First-principles data

monoclinic Ag1 Au1 Ga4 Pt2 in Pm by WC (remark: doubtful: it includes the strain energy of another functional's geometry) => heat of formation -0.4 eV atom⁻¹
orthorhombic Cl5 Cs1 Pb2 in Immm by HSE06 => heat of formation -1.5 eV atom⁻¹
tetragonal Ga2 Ge1 S1 in I4̄2d by r²SCAN => heat of formation -0.4 eV atom⁻¹
tetragonal Hf5 Rh4 Ti1 in P4/mmm by PBEsol => heat of formation -0.7 eV atom⁻¹
monoclinic S6 Se1 Te1 Ti4 in Cm by HSE06+D3(BJ) (remark: doubtful: it includes the strain energy of another functional's geometry) => heat of formation -1.4 eV atom⁻¹
monoclinic Ge2 Sc2 Te5 in Cm by PET-MAD-S 1.6 (machine-learned potential) => heat of formation -0.8 eV atom⁻¹
YNi2CuGa4 in R-3m by r²SCAN => heat of formation -0.4 eV atom⁻¹
tetragonal S1 Zr3 in I4̄ by r²SCAN+SOC (remark: doubtful: it includes the strain energy of another functional's geometry) => heat of formation -0.9 eV atom⁻¹
monoclinic Al8 As1 Bi2 P5 in Pm by MACE-MPA-0 (machine-learned potential) => heat of formation -0.4 eV atom⁻¹
hexagonal Co1 Ge1 Hf1 in P6̄2m by SevenNet-l3i5 (machine-learned potential) => heat of formation -0.7 eV atom⁻¹
orthorhombic Au5 Ge6 Pd3 Sn2 Sr4 in Fmm2 by PBEsol => heat of formation -0.6 eV atom⁻¹
tetragonal Cl1 P1 Zn2 in I4̄2d by mBEEF => heat of formation -0.6 eV atom⁻¹
monoclinic Br4 Mo1 in C2/m by optB86b-vdW (remark: doubtful: it includes the strain energy of another functional's geometry) => heat of formation -0.9 eV atom⁻¹ [expt.: Br4 Mo1 (phase not stated): formation enthalpy = -76.8 kcal/mol (298 K)]
CaMg5Ga2 in Immm by SevenNet-0 (machine-learned potential) (remark: doubtful: it relaxed to a cell whose proportions differ from the given one's by over 8%) => heat of formation -0.2 eV atom⁻¹
BaY4In5 in P4/mmm by HSE06 (remark: doubtful: it includes the strain energy of another functional's geometry) => heat of formation -0.6 eV atom⁻¹
CsSn2Br5 in I4/mcm by PBEsol => heat of formation -1.2 eV atom⁻¹
hexagonal Pt1 V3 Zr2 in P6₃/mmc by r²SCAN+SOC (remark: doubtful: it includes the strain energy of another functional's geometry) => heat of formation -0.5 eV atom⁻¹
tetragonal Rh1 Ti2 in I4/mmm by vdW-DF-C09 (remark: doubtful: it includes the strain energy of another functional's geometry) => heat of formation -0.7 eV atom⁻¹
cubic Cl6 Fr2 Ta1 in Fm3̄m by HSE06 (remark: doubtful: it includes the strain energy of another functional's geometry) => heat of formation -1.7 eV atom⁻¹
rhombohedral Co1 Mn4 Te6 in R3̄ by PBEsol => heat of formation -0.1 eV atom⁻¹
In3BiS2SeTe3 in Imm2 by r²SCAN => heat of formation -0.2 eV atom⁻¹
orthorhombic Au1 S4 V2 in Imm2 by r²SCAN-L (remark: doubtful: it includes the strain energy of another functional's geometry) => heat of formation -0.9 eV atom⁻¹
monoclinic Ag1 Pd8 Te2 in C2/m by PET-MAD-S 1.6 (machine-learned potential) => heat of formation -0.2 eV atom⁻¹
trigonal Co2 Rh2 Ru1 in P3m1 by r²SCAN => heat of formation 0.1 eV atom⁻¹